Calculated properties

ScHfPt4Si2 (#38), neutral Si on the Pt site (SiPt) (site 1 of 2), 32-atom host supercell | HSE06 | density of states within about 0.4 eV of the Fermi level: 0.256 states/eV per atom
Cd2Hg2STe3(11-20) (#160), 4.5 Å thick layer | PET-MAD-S 1.6 (machine-learned potential) | surface energy: 0.18 J/m2
Mo2SSe3, Te substituting for Se (TeSe) (site 2 of 3) in a sheet, substituted fraction x = 1/18 | optB88-vdW (remark: doubtful) | ionization potential: 5.77 eV
CsIBr2 (#166) | GGA-PBEsol | bulk modulus: 10 GPa
LiScNiSi (#216), neutral Li on the Si site (LiSi), 32-atom host supercell | GGA-PBEsol | net spin moment of the cell: 1.07 μB | largest spin moment on one atom: 0.080 μB
PtPd2Te4Se2 (#8), Cl substituting for Se (ClSe) (next to 3 Pd), substituted fraction x = 1/6 | LAK (remark: doubtful: the average over energy may be far from the value at the Fermi level itself, and can even change the other way) | density of states within about 0.4 eV of the Fermi level: 0.361 states/eV per atom
Cs3KS2 (#115), neutral Cs vacancy defect (VCs) (site 1 of 3), 24-atom host supercell | r2SCAN+rVV10 | net spin moment of the cell: 1 μB | largest spin moment on one atom: 0.142 μB
BaIrPtGa2 (#129) | LDA | density of states within about 0.2 eV of the Fermi level: 0.452 states/eV per atom
Sc4SeTe5 (#12), Bi substituting for Se (BiSe), substituted fraction x = 1/4 | LDA | density of states within about 0.4 eV of the Fermi level: 0.267 states/eV per atom
IrPt2Ni3Al6 (#99), neutral Ir on the Ni site (IrNi) (next to 8 Al), 48-atom host supercell | GGA-PBEsol | density of states within about 0.4 eV of the Fermi level: 0.379 states/eV per atom
GdVO4, (100) thin film, ~7 Å thick | GGA-PBEsol | largest spin moment on one atom: 6.855 μB
MnPt4Fe5 (P4/m) | LDA | calculated band gap: 0.00 eV
3C-SiC, Cd substituting for Si (CdSi), substituted fraction x = 1/27 | OFR2 (remark: doubtful: the moment doesn't fit the electron count, so bands are partly filled on this k-mesh) | net spin moment of the cell: 1.776 μB | largest spin moment on one atom: 0.153 μB
Cd3HgSe4 (#6), Au substituting for Cd (AuCd) (site 1 of 3), substituted fraction x = 1/12 | GGA-PBEsol | calculated gap between filled and empty levels: 0.000 eV
TaNbGe (Pnma), In substituting for Ge, 1 in 8 | r²SCAN | substitution energy: 1.99 eV
Zr6RuSn2 (#189), neutral Zr on the Sn site (ZrSn), 27-atom host supercell | GGA-PBEsol | density of states within about 0.4 eV of the Fermi level: 1.035 states/eV per atom
Mg8Rh2Au (#2), neutral Mg vacancy defect (VMg) (next to 1 Au, 6 Mg and 3 Rh), 33-atom host supercell | HSE06 | density of states within about 0.4 eV of the Fermi level: 0.327 states/eV per atom
MnAu3 (I4/mmm), (100) surface, 8.0 Å film | PBEsol+DMFT | largest lasting moment of a d shell in the paramagnet: 4.066 μB | largest instantaneous moment of a d shell: 4.125 μB
Ti5Sb3 (#140) | PET-OMat-S (machine-learned potential) | shear modulus (Hill average): 48.63 GPa | Young's modulus (Hill average): 127.6 GPa | elastic constant C11: 211.8 GPa | elastic constant C12: 92.49 GPa | elastic constant C13: 60.58 GPa | elastic constant C33: 178.9 GPa
V8Co3Pd9 (Cm) | GGA-PBEsol (remark: doubtful) | density of states within about 0.4 eV of the Fermi level: 1.185 states/eV per atom | spin polarisation near the Fermi level: -2.60 % | largest spin moment on one atom: 0.881 μB | energy of mixing from V2Co3 and V2Pd3 in the Cmcm structure: 38.42 meV/atom
Nb3V3IrAu (#146) | HSE06 | formation energy: -0.28 eV/atom
Hf3RhCo2 (#123), Al substituting for Co (AlCo), substituted fraction x = 1/8 | GGA-PBEsol | density of states within about 0.4 eV of the Fermi level: 0.870 states/eV per atom | spin polarisation near the Fermi level: -0.84 %
SrNiF4, (010) thin film, ca. 7 Å thick, in the ordered crystal's own setting, outermost F sites occupied by Cl | GGA-PBEsol | magnetic moment: 0.33 μB/atom
BaMgS2(001) (#62), 13.8 Å thick layer | GGA-PBEsol | calculated band gap: 2.16 eV
BaSnNb2O8(110) (#12), 10.0 Å thick layer | v2-sregTM | electron affinity: 2.64 eV
Co2Pd3Ni2(11-20) (#160), 6.5 Å thick layer | GGA-PBEsol | density of states within about 0.2 eV of the Fermi level: 1.263 states/eV per atom | spin polarisation near the Fermi level: -70.08 % | largest spin moment on one atom: 2.088 μB
D03 Mn3Si, Zn substituting for Si (ZnSi), substituted fraction x = 1/8 | AM05 (remark: doubtful) | density of states within about 0.4 eV of the Fermi level: 0.952 states/eV per atom | spin polarisation near the Fermi level: 75.98 % | net spin moment of the cell: 6.122 μB | largest spin moment on one atom: 2.537 μB
BeZn2Te3 (P3m1), (11-20) surface, 4.2 Å film | GGA-PBEsol | electron affinity: 3.00 eV
Pb4SSe2Te (#123) | HSE06 | calculated band gap: 0.49 eV
PbCdSnTe3 (Imm2), (100) surface, 6.6 Å film | PET-OMat-S (machine-learned potential) | surface energy: 0.37 J/m2
CuAl3 (#139) | HSE06 | density of states within about 0.4 eV of the Fermi level: 0.319 states/eV per atom
CoCu2Al4 (#166) | SevenNet-0 (machine-learned potential) (remark: without LO-TO splitting) | highest zone-center phonon: 372 cm-1